DFT results

[PBE+D3(BJ)] Se in #152, +3% (0001) biaxial strain: hole effective mass (harmonic mean over directions) = 0.289 mₑ, strain energy = 3.655 meV per atom, average of the two in-plane principal stresses (tension taken as positive) = 0.740 GPa [experiment: unstrained Se (trigonal, P3121): hole mass = 1.4 m_e (density-of-states)]
[PBE] Sr3NbRu2O9 in #65, -2% (001) biaxial strain: volume per atom = 12.5 Å^3/atom